| formula | symmetry | method | cell volume per atom [Å3/atom] |
|---|---|---|---|
| Li₃VSe₄ | P4̄3m | DFT (r2SCAN) | 29.2 |
| LiNiGe2 | Pbam | DFT (r2SCAN) | 14.2 |